First-principles data

Cu2ZnSnS3Se (P1) (P1 order with 42% unlike pairs) was studied in r2SCAN meta-GGA, where its E_rel (reference: P1 ordering, 50% unlike pairs) equals 0.953 meV per atom.